Simulation summary

At the PBEsol level, BaInAlTe4 (space group P4/nbm) shows a c13 of 13.19 GPa, a c33 of 53.08 GPa, a c44 of 11.39 GPa, a Voigt-Reuss-Hill Poisson ratio ν_VRH of 0.270, an aggregate compressional wave velocity VP of 2.756 km s⁻¹ and a vt (polycrystal) of 1.548 km s⁻¹.
According to PBEsol, the (10-10) surface of hexagonal Sc2As (space group P-62m) (6.3 Å film) has an E_surf of 1.30 J m-2.
According to HSE12s, a neutral Fe_Zr center (13-fold site) in hexagonal Zr6FeAl2 (space group P-62m) (27-atom cell) has a density of states within about 0.4 eV of the Fermi energy of 0.721 states/eV per atom, a spin polarisation near the Fermi level of -1.73 %, a total magnetic moment per cell of 4.907 μ_B and a largest atomic spin magnetic moment of 3.617 μ_B.
At the LDA level, the (10-10) surface of Hf3Au2CuAl3 (space group P-62m) (5.8 Å film) (remark: doubtful: it includes the strain energy of another functional's geometry) shows an E_surf of 2.38 J m-2.